Computed values

formula  symmetry  functional  result
CsInSnBr₄  I4mm  r2SCAN+rVV10  mean Bader charge (Cs) 0.86 e; mean Bader charge (In) 0.76 e; mean Bader charge (Sn) 1.17 e; mean Bader charge (Br) -0.70 e
Li₄GeTcO₆  C2  r²SCAN  mean Bader charge (Li) 0.90 e; mean Bader charge (Ge) 2.47 e; mean Bader charge (Tc) 2.05 e; mean Bader charge (O) -1.35 e
K2Tl2OsO6  C2/m  r²SCAN  mean Bader charge (K) 0.86 e; mean Bader charge (Tl) 0.82 e; mean Bader charge (Os) 2.86 e; mean Bader charge (O) -1.03 e
LaSc₂NiIr₂Sn₃  Amm2  r²SCAN  mean Bader charge (La) 1.36 e; mean Bader charge (Sc) 1.62 e; mean Bader charge (Ni) -0.78 e; mean Bader charge (Ir) -1.75 e; mean Bader charge (Sn) -0.11 e
C₁₀H₁₂I₂N₂  P-1  r2SCAN+rVV10  mean Bader charge (C) 0.05 e; mean Bader charge (H) 0.27 e; mean Bader charge (N) -1.17 e; mean Bader charge (I) -0.70 e
CuAgAuGa  F-43m  r²SCAN  mean Bader charge (Cu) 0.25 e; mean Bader charge (Ag) -0.07 e; mean Bader charge (Au) -0.73 e; mean Bader charge (Ga) 0.55 e
FeP₃O₁₁  C2/c  r2SCAN+U  mean Bader charge (Fe) 2.11 e; mean Bader charge (P) 3.86 e; mean Bader charge (O) -1.24 e
Mn2Rh9Ir  P4/mmm  r²SCAN  mean Bader charge (Mn) 0.90 e; mean Bader charge (Rh) -0.19 e; mean Bader charge (Ir) -0.13 e
C₁₆H₈N₄  P2₁/c  r2SCAN+rVV10  mean Bader charge (C) 0.27 e; mean Bader charge (H) 0.08 e; mean Bader charge (N) -1.24 e
YFeSn₃  Amm2  r²SCAN  mean Bader charge (Y) 1.59 e; mean Bader charge (Fe) -0.20 e; mean Bader charge (Sn) -0.46 e
Ta4NbSn  C2/m  r²SCAN  mean Bader charge (Ta) 0.14 e; mean Bader charge (Nb) 0.26 e; mean Bader charge (Sn) -0.82 e
La₂Ni₈RhAl  Cmmm  r²SCAN  mean Bader charge (La) 1.45 e; mean Bader charge (Ni) -0.46 e; mean Bader charge (Rh) -0.69 e; mean Bader charge (Al) 1.50 e